DFT results

α-quartz SiO2(10-10) with 7.6 vicinal silanols per nm², ordered monolayer of the silanetriol C12H28O3Si (O-H* + R-Si(OH)3 → O-Si(OH)2R* + H2O, R = dodecyl), 3.82 molecules per nm², 1 per cell | rev-vdW-DF2 (remark: not checked against measurements; the silanes aren't cross-linked) | reaction energy per molecule relative to the uncoated surface and gas-phase molecules (negative = favorable): -1.55 eV | area-normalized reaction energy with respect to the uncoated substrate and the vapor (negative values favorable): -5.9 eV/nm²
aqueous cleavage of the In-O bond of In(OH)2(H2O)-OSn(OH)3 (a cluster model of an oxide of In, Ga, Zn or Sn, such as IGZO or ITO) by water, 3 further explicit waters, in pure water, hydrolysis | ωB97M-V/SMD//B3LYP-D4 (remark: this method missed its lab check; the metal has fewer neighbors than in many solids, so may react far more easily than its film; the metal may hold too few waters; ωB97M-V's barriers on metals are below measured ones; forms with a further bridge, which can be much lower, were left out) | Gibbs energy of activation at 25 °C taken as the largest increase from the reactants or any preceding minimum: 48.4 kJ/mol | log₁₀(k_TST/s⁻¹) per bond (pure H₂O, 25 °C): 4.3
the reaction SiHCl3* → SiHCl2* + Cl* on Si-terminated tetragonal WSi2(112) precovered with 6.4 Br per nm², 1.24 nm² cell | harmonic transition-state theory on RPBE//rev-vdW-DF2 (remark: the surface itself rearranges; the layer has a lower arrangement that the search missed; the barrier may be too high, as the path starts above the reactants' lowest state; the layer rearranges into a higher form than its reference, and a lower one may exist; the reactant is unbound in this method, so this means little) | lg(k_fwd/s⁻¹) at 200 °C: -23.0 | lg(k_fwd/s⁻¹) at 300 °C: -16.9 | lg(k_fwd/s⁻¹) at 400 °C: -12.7
0.25 ML O(hcp)/Ru(0001)-(2×2), C atom (bonded to 2 H, C and Zn; C-C 1.53 Å, C-Zn 1.97 Å) of intact adsorbed ZnEt2, coverage 0.57 per nm² | PBEsol ΔSCF on r²SCAN+rVV10 geometries (remark: its lab check passed, but had no case like this; at best metastable, as a reacted form is lower) | C 1s binding energy (referenced to the Fermi level, calibrated to one measured line): 283.17 eV
In-Ga-Zn oxide (amorphous, 1:4:1 metal atomic ratio), O atom (bonded to 2 In, 1 Ga and 1 Zn; 3.09 Å from the defect) at an O vacancy (charge 0; the missing O was bonded to 1 In, 2 Ga and 1 Zn; nearest metals Ga at 1.5 Å, Zn at 1.8 Å, In at 2.3 Å, Ga at 2.8 Å and Zn at 3.1 Å) | LAK on r²SCAN geometries (remark: such values missed their lab check; a learned potential made the glass) | C_Q (e²qQ/h) of ¹⁷O: 0.98 MHz
zinc-blende aluminum phosphide (F4̄3m), point defect Er_Al, with the pure elements as reservoirs | rev-vdW-DF2 with HSE06 band edges (remark: the guest's 4f shell is frozen; not checked against measurements) | formation energy with the Fermi level at midgap: 0.32 eV | defect charge state q (EF at midgap): 0.00 e
HfZrO4 (Pc), W on Hf's site next to interstitial H, polar orthorhombic phase, Hf and Zr in alternate (001) planes, charge -2, C1 symmetry, local vibrational mode: the highest of 3, mainly a stretch of W-H | r²SCAN | harmonic vibrational wavenumber: 1979 1/cm | wavenumber ν̃ in the harmonic approximation for ²H on the defect's H site: 1406 1/cm
gallium-doped Hf₀.₅Zr₀.₅O₂, monoclinic P21/c polymorph, 12.5% cation-site substitution, 3.12% of O sites vacant as compensation, clamped to the polar phase's (001) plane at 0% biaxial strain, in its own lowest orientation, one quasi-random Hf14Zr14Ga4O62 cell | PBEsol (remark: not checked against measurements) | energy referenced to the polar Pca21 film: -40.4 meV per formula unit